tetragonal PtRh2ScB (#123) was studied in r2SCAN, where its imaginary part of the interband dielectric function at 3 eV equals 17 and its imaginary part of the interband dielectric function at 5 eV equals 7.8.
orthorhombic InAg7Mg2Sb2 (#65) was studied in r2SCAN, where its imaginary part of the interband dielectric function at 0.5 eV equals 71, its imaginary part of the interband dielectric function at 0.75 eV equals 75, its imaginary part of the interband dielectric function at 1 eV equals 52, its imaginary part of the interband dielectric function at 1.25 eV equals 32, its imaginary part of the interband dielectric function at 1.5 eV equals 22 and its imaginary part of the interband dielectric function at 2 eV equals 19.
Within r2SCAN, rhombohedral Sc2GeP (#166) is found to have an imaginary part of the interband dielectric function at 0.5 eV of 6.7, an imaginary part of the interband dielectric function at 0.75 eV of 35, an imaginary part of the interband dielectric function at 1 eV of 23, an imaginary part of the interband dielectric function at 1.25 eV of 15, an imaginary part of the interband dielectric function at 1.5 eV of 14 and an imaginary part of the interband dielectric function at 2 eV of 19.
Within r²SCAN+rVV10, monoclinic SnSr2GeN (#11) is found to have an imaginary part of the interband dielectric function at 3 eV of 10 and an imaginary part of the interband dielectric function at 5 eV of 7.9.
Within r2SCAN, V6IrSb (Pm-3) is found to have an imaginary part of the interband dielectric function at 3 eV of 19 and an imaginary part of the interband dielectric function at 5 eV of 10.
Within r2SCAN, tetragonal AlPd2MgSr (#119) is found to have an imaginary part of the interband dielectric function at 3 eV of 6.1 and an imaginary part of the interband dielectric function at 5 eV of 3.1.
Within r2SCAN, Nb2V3Ru (R-3m) is found to have an imaginary part of the interband dielectric function at 0.5 eV of 55, an imaginary part of the interband dielectric function at 0.75 eV of 46, an imaginary part of the interband dielectric function at 1 eV of 41, an imaginary part of the interband dielectric function at 1.25 eV of 37, an imaginary part of the interband dielectric function at 1.5 eV of 42 and an imaginary part of the interband dielectric function at 2 eV of 40.
Within r2SCAN, Sc2Co3Rh (P63/mmc) is found to have an imaginary part of the interband dielectric function at 0.5 eV of 87, an imaginary part of the interband dielectric function at 0.75 eV of 54, an imaginary part of the interband dielectric function at 1 eV of 37, an imaginary part of the interband dielectric function at 1.25 eV of 36, an imaginary part of the interband dielectric function at 1.5 eV of 29 and an imaginary part of the interband dielectric function at 2 eV of 24.
cubic NiMn2Si (#216) was studied in r2SCAN, where its imaginary part of the interband dielectric function at 0.5 eV equals 32, its imaginary part of the interband dielectric function at 0.75 eV equals 30, its imaginary part of the interband dielectric function at 1 eV equals 29, its imaginary part of the interband dielectric function at 1.25 eV equals 27, its imaginary part of the interband dielectric function at 1.5 eV equals 17 and its imaginary part of the interband dielectric function at 2 eV equals 13.
Y3Al2Ge4 (P-1) was studied in r2SCAN, where its imaginary part of the interband dielectric function at 3 eV equals 17 and its imaginary part of the interband dielectric function at 5 eV equals 9.6.
cubic PdRhZrHf (#216) was studied in r2SCAN, where its imaginary part of the interband dielectric function at 3 eV equals 6.5 and its imaginary part of the interband dielectric function at 5 eV equals 13.
Within r2SCAN, tetragonal Sn3Rh4ScLa2 (#115) is found to have an imaginary part of the interband dielectric function at 0.5 eV of 62, an imaginary part of the interband dielectric function at 0.75 eV of 38, an imaginary part of the interband dielectric function at 1 eV of 32, an imaginary part of the interband dielectric function at 1.25 eV of 21, an imaginary part of the interband dielectric function at 1.5 eV of 15 and an imaginary part of the interband dielectric function at 2 eV of 17.
Within r2SCAN, hexagonal PdCaP (#187) is found to have an imaginary part of the interband dielectric function at 3 eV of 6.6 and an imaginary part of the interband dielectric function at 5 eV of 6.4.
Within r2SCAN, tetragonal Ru2Ca2GeSi (#99) is found to have an imaginary part of the interband dielectric function at 0.5 eV of 2.4, an imaginary part of the interband dielectric function at 0.75 eV of 13, an imaginary part of the interband dielectric function at 1 eV of 34, an imaginary part of the interband dielectric function at 1.25 eV of 26, an imaginary part of the interband dielectric function at 1.5 eV of 20 and an imaginary part of the interband dielectric function at 2 eV of 14.
Within r2SCAN, hexagonal Cu4Mg3Ge2 (#189) is found to have an imaginary part of the interband dielectric function at 0.5 eV of 85, an imaginary part of the interband dielectric function at 0.75 eV of 39, an imaginary part of the interband dielectric function at 1 eV of 24, an imaginary part of the interband dielectric function at 1.25 eV of 29, an imaginary part of the interband dielectric function at 1.5 eV of 26 and an imaginary part of the interband dielectric function at 2 eV of 23.
orthorhombic In3Mg2Sr2 (#63) was studied in r2SCAN, where its imaginary part of the interband dielectric function at 0.5 eV equals 59, its imaginary part of the interband dielectric function at 0.75 eV equals 27, its imaginary part of the interband dielectric function at 1 eV equals 14, its imaginary part of the interband dielectric function at 1.25 eV equals 9.8, its imaginary part of the interband dielectric function at 1.5 eV equals 18 and its imaginary part of the interband dielectric function at 2 eV equals 29.